Computed values

* Lu8AsP3Sb4 (I4/mmm, No. 139): PET-OMat-S (machine-learned potential) Hill-averaged shear modulus GH 44.79 GPa, E_VRH 111.3 GPa, C11 129.0 GPa, C12 64.25 GPa, C13 22.12 GPa, C33 173.8 GPa
* Gd2Zn2Cu intermetallic (C2/m, No. 12): PET-OMat-S (machine-learned potential) Hill-averaged shear modulus GH 15.67 GPa, E_VRH 43.17 GPa, Poisson's ratio (Voigt–Reuss–Hill average) 0.378, longitudinal sound speed in the polycrystalline material 3.188 km/s, vt (polycrystal) 1.415 km/s, elastic-constant Debye temperature TD 170.7 K
* V5CN4 (R-3m, No. 166): MACE-MPA-0 (machine-learned potential) Hill-averaged shear modulus GH 90.77 GPa, E_VRH 246.4 GPa, C11 401.4 GPa, C12 237.2 GPa, C13 232.6 GPa, C33 385.8 GPa
* strontium copper germanide (SrCuGe) (P6_3/mmc, No. 194): PET-OMAD-S (machine-learned potential) Hill-averaged shear modulus GH 25.13 GPa, E_VRH 65.48 GPa, C11 106.1 GPa, C12 64.49 GPa, C13 29.03 GPa, C33 68.63 GPa
* YAsS (Pnma, No. 62): DFT (r2SCAN) Hill-averaged shear modulus GH 56.85 GPa, E_VRH 140.1 GPa, Poisson's ratio (Voigt–Reuss–Hill average) 0.232, longitudinal sound speed in the polycrystalline material 5.595 km/s, vt (polycrystal) 3.305 km/s, elastic-constant Debye temperature TD 396.2 K
* CaYLi2Pb2 intermetallic (P-3m1, No. 164): PET-OMat-S (machine-learned potential) Hill-averaged shear modulus GH 27.63 GPa, E_VRH 65.88 GPa, C11 83.02 GPa, C12 15.51 GPa, C13 18.53 GPa, C33 54.66 GPa
* TiAlRu intermetallic (Pmma, No. 51): PET-OMAD-S (machine-learned potential) Hill-averaged shear modulus GH 60.45 GPa, E_VRH 159.0 GPa, Poisson's ratio (Voigt–Reuss–Hill average) 0.315, longitudinal sound speed in the polycrystalline material 5.822 km/s, vt (polycrystal) 3.026 km/s, elastic-constant Debye temperature TD 411.1 K
* Hg2Zn4SeTe5 (P3m1, No. 156): DFT (PBEsol) Hill-averaged shear modulus GH 19.36 GPa, E_VRH 51.21 GPa, C11 75.69 GPa, C12 33.84 GPa, C13 31.36 GPa, C33 90.16 GPa
* magnesium tin nitride (MgSnN2) (R-3m, No. 166): SevenNet-0 (machine-learned potential) Hill-averaged shear modulus GH 45.10 GPa, E_VRH 125.3 GPa, C11 317.0 GPa, C12 146.2 GPa, C13 111.4 GPa, C33 331.4 GPa
* hafnium zirconium sulfide (HfZr2S6) (P-31m, No. 162): MACE-MPA-0+D3(BJ) (machine-learned potential) Hill-averaged shear modulus GH 25.00 GPa, E_VRH 64.06 GPa, C11 158.7 GPa, C12 34.43 GPa, C13 16.38 GPa, C33 52.86 GPa
* HgCu3S3Te (P3m1, No. 156): MACE-MPA-0 (machine-learned potential) Hill-averaged shear modulus GH 14.70 GPa, E_VRH 40.72 GPa, C11 79.06 GPa, C12 51.74 GPa, C13 44.98 GPa, C33 91.61 GPa
* NaRhS2 (R3m): PET-OMAD-S (machine-learned potential) Hill-averaged shear modulus GH 31.54 GPa, E_VRH 80.17 GPa, C11 121.7 GPa, C12 42.76 GPa, C13 17.55 GPa, C33 126.5 GPa
* SnGe2Si13 (P-42m, No. 111): MACE-MPA-0 (machine-learned potential) Hill-averaged shear modulus GH 42.68 GPa, E_VRH 108.8 GPa, C11 119.9 GPa, C12 59.00 GPa, C13 61.00 GPa, C33 120.7 GPa
* Y3SiN (Pm-3m, No. 221): PET-OMat-S (machine-learned potential) Hill-averaged shear modulus GH 57.50 GPa, E_VRH 142.7 GPa, C11 194.7 GPa, C12 40.57 GPa, C44 47.20 GPa, Poisson's ratio (Voigt–Reuss–Hill average) 0.241
* Mn6Al2O (P-3m1): MACE-MPA-0 (machine-learned potential) Hill-averaged shear modulus GH 26.36 GPa, E_VRH 69.57 GPa, C11 103.6 GPa, C12 54.74 GPa, C13 46.26 GPa, C33 82.53 GPa
* Sn2Cd2Se3Te (C2/m, No. 12): PET-MAD-S 1.6+D3(BJ) (machine-learned potential) Hill-averaged shear modulus GH 25.72 GPa, E_VRH 66.71 GPa, Poisson's ratio (Voigt–Reuss–Hill average) 0.297, longitudinal sound speed in the polycrystalline material 3.660 km/s, vt (polycrystal) 1.968 km/s, elastic-constant Debye temperature TD 221.3 K
* Pd2PtCo5 intermetallic (Cmmm, No. 65): EAM (force field) Hill-averaged shear modulus GH 60.82 GPa, E_VRH 165.8 GPa, Poisson's ratio (Voigt–Reuss–Hill average) 0.363, longitudinal sound speed in the polycrystalline material 4.947 km/s, vt (polycrystal) 2.292 km/s, elastic-constant Debye temperature TD 330.3 K
* Pd6Co intermetallic (C2/m, No. 12): EAM (force field) Hill-averaged shear modulus GH 56.26 GPa, E_VRH 154.5 GPa, Poisson's ratio (Voigt–Reuss–Hill average) 0.373, longitudinal sound speed in the polycrystalline material 4.893 km/s, vt (polycrystal) 2.204 km/s, elastic-constant Debye temperature TD 305.0 K
* Li8Sn (I4/mmm): PET-OMat-S (machine-learned potential) Hill-averaged shear modulus GH 7.90 GPa, E_VRH 20.83 GPa, C11 43.69 GPa, C12 0.92 GPa, C13 9.89 GPa, C33 45.06 GPa
* BaAuZn2Pb (I4mm): MACE-MPA-0 (machine-learned potential) Hill-averaged shear modulus GH 11.97 GPa, E_VRH 32.63 GPa, C11 71.40 GPa, C12 14.12 GPa, C13 35.47 GPa, C33 45.70 GPa
* Ca5Au4Pb (P4/mmm): SevenNet-0 (machine-learned potential) Hill-averaged shear modulus GH 13.02 GPa, E_VRH 35.37 GPa, C11 58.23 GPa, C12 33.84 GPa, C13 34.75 GPa, C33 51.13 GPa
* iron aluminum carbide (Fe5Al2C3) (R-3m, No. 166): SevenNet-l3i5 (machine-learned potential) Hill-averaged shear modulus GH 56.57 GPa, E_VRH 153.7 GPa, C11 271.6 GPa, C12 151.1 GPa, C13 149.1 GPa, C33 207.2 GPa
* TaPd2Au intermetallic (I4/mmm, No. 139): PET-OMat-S (machine-learned potential) Hill-averaged shear modulus GH 67.65 GPa, E_VRH 182.2 GPa, C11 256.7 GPa, C12 195.4 GPa, C13 147.7 GPa, C33 288.3 GPa
* Zr3Ru2Cu (Cmmm): PET-OMat-S (machine-learned potential) Hill-averaged shear modulus GH 51.05 GPa, E_VRH 137.9 GPa, Poisson's ratio (Voigt–Reuss–Hill average) 0.351, longitudinal sound speed in the polycrystalline material 5.107 km/s, vt (polycrystal) 2.448 km/s, elastic-constant Debye temperature TD 315.5 K
* Ga2Al2BP5 (R3m, No. 160): PET-OMAD-S (machine-learned potential) Hill-averaged shear modulus GH 48.21 GPa, E_VRH 122.6 GPa, C11 153.8 GPa, C12 57.32 GPa, C13 47.68 GPa, C33 191.9 GPa
* Sc2Cu11AuIn2 (I4/mmm): PET-OMat-S (machine-learned potential) Hill-averaged shear modulus GH 33.72 GPa, E_VRH 91.71 GPa, C11 152.4 GPa, C12 82.15 GPa, C13 97.58 GPa, C33 124.7 GPa
* vanadium molybdenum germanide (V2MoGe2) (P4/mbm, No. 127): PET-OMAD-S (machine-learned potential) Hill-averaged shear modulus GH 72.44 GPa, E_VRH 191.5 GPa, C11 254.6 GPa, C12 184.1 GPa, C13 131.2 GPa, C33 226.5 GPa
* RuNi6Pd2 intermetallic (Immm, No. 71): PET-OMat-S (machine-learned potential) Hill-averaged shear modulus GH 79.72 GPa, E_VRH 208.0 GPa, Poisson's ratio (Voigt–Reuss–Hill average) 0.304, longitudinal sound speed in the polycrystalline material 5.317 km/s, vt (polycrystal) 2.819 km/s, elastic-constant Debye temperature TD 406.9 K
* strontium lithium oxide (SrLi2O2) (I4_1/amd, No. 141): rigid-ion Morse (force field) Hill-averaged shear modulus GH 27.32 GPa, E_VRH 71.26 GPa, C11 102.0 GPa, C12 13.17 GPa, C13 43.30 GPa, C33 182.1 GPa
* Ir7Co intermetallic (I4/mmm, No. 139): MACE-MPA-0 (machine-learned potential) Hill-averaged shear modulus GH 218.0 GPa, E_VRH 551.5 GPa, highest Γ-point phonon frequency of the simulation cell 189.3 cm-1, Poisson's ratio (Voigt–Reuss–Hill average) 0.265, longitudinal sound speed in the polycrystalline material 5.740 km/s, vt (polycrystal) 3.247 km/s
* TiV3Mo8 intermetallic (P-4m2, No. 115): PET-OMat-S (machine-learned potential) Hill-averaged shear modulus GH 48.60 GPa, E_VRH 134.6 GPa, C11 265.3 GPa, C12 146.9 GPa, C13 169.8 GPa, C33 242.3 GPa
* Ga2AlAs2Sb (P3m1, No. 156): DFT (r2SCAN) Hill-averaged shear modulus GH 38.38 GPa, E_VRH 95.90 GPa, C11 117.7 GPa, C12 42.34 GPa, C13 27.69 GPa, C33 143.3 GPa